First-principles data

film of V2B3(010) on cubic ZrO2(111); r²SCAN+rVV10; smallest cross-interface atomic separation 1.97 angstrom; interface dipole barrier -0.30 eV
Ba3P2O8(0001)/LaFeO3(110) heterojunction; r²SCAN+rVV10 with HSE06 band edges; valence band offset ΔEv (positive if lower in LaFeO3) -0.71 eV; conduction band offset ΔEc (positive if lower in LaFeO3) 2.69 eV
NiB(010)/Na2Te(110) interface; r²SCAN+rVV10 with HSE06 band edges (remark: this method failed a lab check: a barrier's change between two metals on one substrate); Schottky barrier Φn 0.72 eV; Schottky barrier Φp 2.00 eV
CdI2/MoSSe vdW heterojunction; HSE06 with r²SCAN's spin-orbit shift; calculated band gap Eg of MoSSe 1.938 eV; calculated band gap Eg of CdI2 3.116 eV
Cu(001) coating on ReB2(10−10); r²SCAN+rVV10; work of separation (WoS) 3.88 J m-2; Wad (capped at 2γ_metal) 3.88 J m-2; equilibrium wetting angle θeq 23 °; interlayer distance at the interface 1.73 angstrom
film of BaSrTi2O6(100) [perovskite (110)] on RbLaO2(10-14); r²SCAN+rVV10; work of interfacial separation 0.53 J m-2; smallest cross-interface atomic separation 2.57 angstrom; interface dipole barrier 1.28 eV
Lu3W electrode on Al2O3; r2SCAN (remark: a learned potential made the glass); work function of the separated electrode 3.057 eV; work per unit area to separate the interface without relaxation 3.650 J m-2
film of Hf2Si(101) on Fe2B(101); r²SCAN+rVV10; work of interfacial separation 3.76 J m-2; smallest cross-interface atomic separation 2.27 angstrom; ΔΦ (Hf2Si relative to Fe2B) -0.76 eV
Hf electrode on HfSiO4; r²SCAN with HSE06 band edges (remark: a learned potential made the glass; doubtful); Schottky barrier Φp 4.943 eV
Ni(001) coating on LiGaO2(010); r²SCAN+rVV10 with HSE06 band edges; Schottky barrier Φn 1.61 eV
BaZrO3(100)/InSb(100) heterojunction; r²SCAN+rVV10 with HSE06 band edges; valence band offset ΔEv (positive if lower in InSb) -3.39 eV; conduction band offset ΔEc (positive if lower in InSb) 1.20 eV
film of tetragonal GeO2(100) on Ba3W2O9(11-20); r²SCAN+rVV10; work of interfacial separation 0.40 J m-2; smallest cross-interface atomic separation 2.97 angstrom; interface dipole barrier 1.45 eV
film of ZrNi2Ga on α-Ga2O3(0001); r2SCAN; interfacial energy per unit area (γ_int) -1.12 J m-2
amorphous Ti0.9B0.1O1.95 on GaN; dielectric-dependent PBE0 (remark: a learned potential made the glass); calculated insulator band gap 4.667 eV
Fd-3m La2Hf2O7(110) on F-43m TiNiSn(110); r²SCAN+rVV10 with HSE06 band edges; valence band offset ΔEv (positive if lower in TiNiSn) -2.90 eV; conduction band offset ΔEc (positive if lower in TiNiSn) 2.41 eV
P-4m2 Ga2AsP(100) [zincblende (110)] on P-4m2 AlGaAs2(100) [zincblende (110)]; r²SCAN+rVV10 (remark: not checked against measurements); valence band offset ΔEv (positive if lower in AlGaAs2) 0.06 eV; conduction band offset ΔEc (positive if lower in AlGaAs2) 0.08 eV